First-principles data

At the DFT-PBEsol level, CuCoCr4S8 [F-43m] (remark: doubtful) shows a density of states within about 0.4 eV of the Fermi level of 0.402 states/eV per atom, a spin polarisation near the Fermi level of 66.71 % and a largest spin moment on one atom of 2.455 μB.

According to N12, YbIr(110) [Pm-3m] (t_film = 6.9 Å) has a surface energy of 1.5 J/m2.